Formula & System & Theory & Remark & Quadrupolar coupling C_Q(²H) [MHz] & EFG tensor asymmetry \\
\hline
amorphous In-Ga-Zn-O (In:Ga:Zn = 3:1:1) & H atom (neighbours In at 1.84 Å (which has 5 O); nearest O at 2.74 and 2.79 Å; H at 2.05 Å) at an O vacancy holding two H (charge +2; as one H on metal and a hydroxyl; the missing O was bonded to 4 In; nearest metals In at 2.1 Å, In at 2.5 Å, In at 2.6 Å, In at 3.1 Å and In at 3.7 Å) & r²SCAN & such values missed their lab check, which had only other elements; a learned potential made the glass & 0.037 & 0.21 \\
amorphous indium gallium oxide with an atomic In:Ga ratio of 1:2 & H atom (of a hydroxyl; nearest O at 0.977 and 1.82 Å; its O has Ga at 1.88 Å (which has 5 O), Ga at 1.88 Å (5 O)) at interstitial H (charge -1; as a hydroxyl; nearest metals Ga at 2.4 Å, Ga at 2.4 Å, Ga at 2.5 Å, In at 2.6 Å and Ga at 3.1 Å) & HSE06 on r2SCAN geometries & such values missed their lab check, which had only other elements; a learned potential made the glass; metals trap two of the electrons, and in HSE06 such forms are almost never as stable as charge +1; includes a lasting rearrangement of the glass & 0.246 & 0.12 \\
amorphous indium gallium oxide with an atomic In:Ga ratio of 2:1 & H atom (of a hydroxyl; nearest O at 1.022 and 1.49 Å; its O has Ga at 1.99 Å (which has 5 O), Ga at 2.01 Å (6 O), In at 2.31 Å (6 O)) at interstitial H (charge +1; as a hydroxyl; nearest metals Ga at 2.4 Å, Ga at 2.4 Å, Ga at 2.4 Å, In at 2.8 Å and In at 2.9 Å) & LAK on r2SCAN geometries & such values missed their lab check, which had only other elements; a learned potential made the glass & 0.137 & 0.12 \\
amorphous In-Ga-Zn oxide (In:Ga:Zn = 1:4:1) & H atom (neighbours Ga at 1.66 Å (which has 5 O), Zn at 1.84 Å (4 O); nearest O at 2.49 and 2.52 Å) at interstitial H (charge -1; as H on metal; nearest metals Ga at 1.7 Å, Zn at 1.8 Å, Ga at 2.8 Å, Ga at 3.0 Å and Ga at 3.1 Å) & HSE06 on r2SCAN geometries & such values missed their lab check, which had only other elements; a learned potential made the glass; usually not the lowest form at this charge & 0.048 & 0.70 \\
amorphous gallium zinc oxide with an atomic Ga:Zn ratio of 1:1 & H atom (of a hydroxyl; nearest O at 0.986 and 1.61 Å; its O has Zn at 1.88 Å (which has 4 O), Zn at 1.98 Å (4 O)) at interstitial H (charge -1; as a hydroxyl; nearest metals Zn at 2.2 Å, Zn at 2.4 Å, Ga at 2.5 Å, Ga at 3.0 Å and Ga at 3.0 Å) & r²SCAN & such values missed their lab check, which had only other elements; a learned potential made the glass; metals trap two of the electrons; includes a lasting rearrangement of the glass & 0.219 & 0.10 \\
amorphous gallium zinc oxide with an atomic Ga:Zn ratio of 5:1 & H atom (neighbours Ga at 1.56 Å (which has 3 O); nearest O at 2.44 and 2.55 Å) at an O vacancy with one H 2.9 Å away (charge -1; as H on metal; the missing O was bonded to 3 Ga; the metals nearest to the vacant site are Ga at 1.6 Å, Ga at 1.6 Å, Ga at 2.1 Å, Ga at 3.4 Å and Ga at 3.4 Å) & r²SCAN & such values missed their lab check, which had only other elements; a learned potential made the glass; metals trap two of the electrons & 0.071 & 0.04 \\
glassy In2O3 & H atom (of a hydroxyl; nearest O at 0.967 and 2.27 Å; its O has In at 2.23 Å (which has 7 O), In at 2.24 Å (6 O), In at 2.52 Å (5 O)) at interstitial H (charge -1; as a hydroxyl; nearest metals In at 2.5 Å, In at 2.7 Å, In at 2.9 Å, In at 2.9 Å and In at 3.1 Å) & r²SCAN & such values missed their lab check, which had only other elements; a learned potential made the glass; the structure isn't a minimum in HSE06; it may ionize in a larger cell; metals trap two of the electrons, and in HSE06 such forms are almost never as stable as charge +1 & 0.303 & 0.03 \\
amorphous Ga-Zn oxide (Ga:Zn = 1:5) & H atom (neighbours Zn at 1.68 Å (which has 4 O), Zn at 1.78 Å (4 O); nearest O at 2.67 and 2.86 Å) at interstitial H (charge -1; as H on metal; nearest metals Zn at 1.7 Å, Zn at 1.8 Å, Zn at 2.8 Å, Zn at 3.3 Å and Zn at 3.4 Å) & r²SCAN & such values missed their lab check, which had only other elements; a learned potential made the glass; usually not the lowest form at this charge; the sign means little, as η is near 1 & -0.036 & 0.94 \\
amorphous In-Ga-Zn oxide (In:Ga:Zn = 10:1:1) & H atom (neighbours In at 1.82 Å (which has 4 O), Zn at 2.16 Å (4 O); nearest O at 2.61 and 2.64 Å) at interstitial H (charge -1; as H on metal; nearest metals In at 1.8 Å, Zn at 2.2 Å, In at 2.8 Å, In at 3.2 Å and In at 3.2 Å) & LAK on r2SCAN geometries & such values missed their lab check, which had only other elements; a learned potential made the glass; usually not the lowest form at this charge; includes a lasting rearrangement of the glass & 0.050 & 0.15 \\
amorphous In-Ga-Zn oxide (In:Ga:Zn = 2:3:1) & H atom (neighbours In at 1.74 Å (which has 4 O); nearest O at 2.67 and 2.84 Å) at interstitial H (charge -1; as H on metal; nearest metals In at 1.7 Å, Zn at 2.7 Å, Zn at 2.9 Å, Ga at 3.3 Å and Ga at 3.8 Å) & LAK on r2SCAN geometries & such values missed their lab check, which had only other elements; a learned potential made the glass; usually not the lowest form at this charge; includes a lasting rearrangement of the glass & 0.061 & 0.14 \\
amorphous In-Ga-Zn-O (In:Ga:Zn = 3:2:1) & H atom (of a hydroxyl; nearest O at 0.978 and 1.79 Å; its O has Zn at 2.14 Å (which has 5 O), In at 2.18 Å (5 O), In at 2.36 Å (6 O), In at 2.50 Å (6 O)) at interstitial H (charge +1; as a hydroxyl; nearest metals In at 2.3 Å, In at 2.5 Å, In at 2.6 Å, Zn at 2.7 Å and In at 2.8 Å) & r²SCAN & such values missed their lab check, which had only other elements; a learned potential made the glass & 0.247 & 0.07 \\
amorphous indium zinc oxide with an atomic In:Zn ratio of 1:3 & H atom (neighbours Zn at 1.59 Å (which has 2 O), Zn at 1.89 Å (4 O); nearest O at 2.38 and 2.69 Å) at an O vacancy holding two H (charge 0; as two H on metals; the missing O was bonded to 4 Zn; nearest metals Zn at 1.7 Å, Zn at 2.0 Å, Zn at 2.5 Å, Zn at 3.1 Å and Zn at 3.4 Å) & r²SCAN & such values missed their lab check, which had only other elements; a learned potential made the glass; includes a lasting rearrangement of the glass & 0.068 & 0.20 \\
amorphous indium zinc oxide with an atomic In:Zn ratio of 1:5 & H atom (neighbours Zn at 1.62 Å (which has 3 O), Zn at 1.87 Å (4 O), Zn at 2.05 Å (4 O); nearest O at 2.69 and 2.72 Å) at interstitial H (charge -1; as H on metal; nearest metals Zn at 1.6 Å, Zn at 1.9 Å, Zn at 2.1 Å, Zn at 3.0 Å and Zn at 3.1 Å) & HSE06 on r2SCAN geometries & such values missed their lab check, which had only other elements; a learned potential made the glass; usually not the lowest form at this charge & 0.058 & 0.58 \\
amorphous indium gallium oxide with an atomic In:Ga ratio of 1:5 & H atom (neighbours Ga at 1.72 Å (which has 3 O), In at 1.96 Å (5 O); nearest O at 2.59 and 2.69 Å) at an O vacancy holding one H (charge -1; as H on metal; the missing O was bonded to 1 In and 2 Ga; nearest metals In at 1.9 Å, Ga at 2.0 Å, Ga at 2.8 Å, Ga at 3.5 Å and Ga at 3.6 Å) & r²SCAN & such values missed their lab check, which had only other elements; a learned potential made the glass; it may ionize in a larger cell; metals trap two of the electrons, and in HSE06 such forms are almost never as stable as charge +1 & 0.068 & 0.09 \\
amorphous indium gallium oxide with an atomic In:Ga ratio of 1:1 & H atom (neighbours Ga at 1.76 Å (which has 4 O), In at 1.86 Å (5 O); nearest O at 2.38 and 2.53 Å) at interstitial H (charge -1; as H on metal; nearest metals Ga at 1.8 Å, In at 1.9 Å, In at 3.0 Å, In at 3.6 Å and In at 3.7 Å) & LAK on r2SCAN geometries & such values missed their lab check, which had only other elements; a learned potential made the glass; usually not the lowest form at this charge; includes a lasting rearrangement of the glass & 0.084 & 0.05 \\
amorphous In-Ga-Zn oxide (In:Ga:Zn = 2:1:2) & H atom (of a hydroxyl; nearest O at 1.031 and 1.47 Å; its O has Ga at 1.98 Å (which has 4 O), In at 2.24 Å (5 O), In at 2.31 Å (6 O)) at interstitial H (charge +1; as a hydroxyl; nearest metals In at 2.6 Å, In at 2.7 Å, Ga at 2.7 Å, In at 2.8 Å and In at 3.0 Å) & HSE06 on r2SCAN geometries & such values missed their lab check, which had only other elements; a learned potential made the glass & 0.131 & 0.12 \\